Computed values

Calculations on ThSc2Mg (Fm-3m) with r2SCAN yield an enthalpy of formation of 0.15 eV per atom. With r2SCANh, we obtain for GeSi26C27 (F-43m) an enthalpy of formation of -0.29 eV per atom. Calculations on alpha-hafnium oxyphosphate with r2SCAN yield an enthalpy of formation of -3.12 eV per atom. Calculations on LiAgTiF6 (P-31c) with r2SCAN+rVV10 yield an enthalpy of formation of -3.06 eV per atom. Calculations on ordered GaSb0.5P0.5 (I-42d) with r2SCANh yield an enthalpy of formation of -0.37 eV per atom. With r2SCAN, we obtain for LiGdCu2Sb2 (P-3m1) an enthalpy of formation of -0.62 eV per atom. Calculations on TlSnBr2F (Imm2) with HSE06+D3 yield an enthalpy of formation of -1.26 eV per atom. Calculations on CuBe2GaTe4 (I-4) with HSE06 yield an enthalpy of formation of -0.45 eV per atom. Calculations on Li2B2Se5 (C2/c) with r2SCAN+rVV10 yield an enthalpy of formation of -0.62 eV per atom. With HSE06, we obtain for Ba3CaTa2O9 (P-3m1) an enthalpy of formation of -3.15 eV per atom. With r2SCAN+rVV10, we obtain for Bi2MoO6 (Cmce) an enthalpy of formation of -1.75 eV per atom. With r2SCAN, we obtain for CaCu5 (P6/mmm) an enthalpy of formation of -0.12 eV per atom. With r2SCAN, we obtain for VFeSi (Ima2) (ISPIN = 1) an enthalpy of formation of -0.33 eV per atom. With HSE06+D3, we obtain for Ag2HgGeSe4 (I-4) an enthalpy of formation of -0.25 eV per atom. With r2SCAN, we obtain for Fe5Ga3 (Cmmm) an enthalpy of formation of -0.09 eV per atom. Calculations on Ge2AsS2 (C2/m) with r2SCAN+D4 yield an enthalpy of formation of -0.08 eV per atom.